ZrGa2 (Imma), (112)-oriented surface / r2SCAN / specific surface energy 1.33 J m⁻²
CaAcGe3 (Cmcm), (131)-oriented surface / r2SCAN / specific surface energy 0.69 J m⁻²
Zn8Al8BiAs7S8 (R3m), (0001) surface / r2SCAN (remark: may be polar) / specific surface energy 0.83 J m⁻²
AgRh2F7 (Imma), (011)-oriented surface / r2SCAN (remark: may be polar) / specific surface energy 0.71 J m⁻²
W2MnB4 (Immm), (001)-oriented surface / r2SCAN / specific surface energy 2.26 J m⁻²
Li2Zn5TiS8 (P-4), (102)-oriented surface / r2SCAN (remark: may be polar) / specific surface energy 0.61 J m⁻²
AcAs (Fm-3m), (100)-oriented surface / r2SCAN / specific surface energy 0.60 J m⁻²
orthorhombic MgSiN2 (Pna21), (210) surface / r2SCAN+rVV10 / specific surface energy 2.44 J m⁻²
MgCdSi2As4 (I-4), (102) surface / r2SCAN+rVV10 / specific surface energy 0.84 J m⁻²
MgZnSe2 (Pna21), (100)-oriented surface / r2SCAN+rVV10 / specific surface energy 0.54 J m⁻²
PbB2O4 (P21/c), (101)-oriented surface / r2SCAN / specific surface energy 0.46 J m⁻²
SnGe25Si14 (P-4), (101)-oriented surface / r2SCAN / specific surface energy 1.28 J m⁻²
ZnMoN2 (P63/mmc), (10-14)-oriented surface / r2SCAN / specific surface energy 2.16 J m⁻²
TlCu3S2 (P-3m1), (0001)-oriented surface, another termination / r2SCAN+rVV10 (remark: may be polar) / specific surface energy 0.57 J m⁻²
Ti16Sn3TeO40 (P1), (010)-oriented surface / r2SCAN / specific surface energy 0.96 J m⁻²
MnGa2 (P-1), (101)-oriented surface / r2SCAN / specific surface energy 1.05 J m⁻²
Ba2P2S6 (P-3m1), (0001)-oriented surface / r2SCAN+rVV10 / specific surface energy 0.20 J m⁻²
Zr2WOs3 (R-3m), (01-15) surface / r2SCAN / specific surface energy 2.78 J m⁻²
Nd2Os3B5 (C2), (20-1)-oriented surface / r2SCAN / specific surface energy 2.02 J m⁻²
Ca3GaO (Pm-3m), (110) surface / PBEsol / specific surface energy 0.78 J m⁻²
Rb31SrLaTi7O32 (P1), (010)-oriented surface / r2SCAN (remark: may be polar) / specific surface energy 0.45 J m⁻²
PbMgI4 (P2/m), (101)-oriented surface / r2SCAN+rVV10 / specific surface energy 0.20 J m⁻²
Sr2CaAlO4F (Ima2), (101)-oriented surface / r2SCAN / specific surface energy 1.00 J m⁻²
La2Sc5Zr3C2N8 (Cm), (100)-oriented surface / r2SCAN / specific surface energy 0.46 J m⁻²